Compound & System & Functional & Remark & Electron affinity [eV] \\
\hline
chromium(III) oxychloride (CrOCl) & nanosheet & r²SCAN & - & 5.0 \\
Sn2SeTe & nanosheet, biaxial in-plane strain ε = -1.2% & r²SCAN & - & 3.5 \\
SnSSe & nanosheet & r²SCAN & doubtful & 5.4 \\
HfSn2S6 & sheet & LDA & - & 5.9 \\
ZrSnSSe3 & nanosheet, in-plane uniaxial ε = +2%, ⊥ shortest lattice translation, other dimensions kept constant & r²SCAN & doubtful & 5.9 \\
InBr3 & sheet & WC & - & 4.3 \\
In2TeSe & nanosheet & r²SCAN & doubtful & 4.4 \\
In3GaTe4 & nanosheet, uniaxially strained by -1.5% along a shortest lattice vector & r²SCAN & doubtful & 3.9 \\